How well do first-principles methods describe InOCl (Pmmn)?

Density: lab: 4.64 g/cm³ | calculated: rev-vdW-DF2 4.64 g/cm³; r2SCAN+D3(BJ) 4.725 g/cm³; vdW-DF-cx 4.58 g/cm³; HSEsol 4.51 g/cm³; optB86b-vdW 4.66 g/cm³; r2SCAN 4.53 g/cm³; r2SCAN+rVV10 4.75 g/cm³; PBE+D3(BJ) 4.676 g/cm³; vdW-DF3-opt2 4.7 g/cm³; HSE06+D3 4.85 g/cm³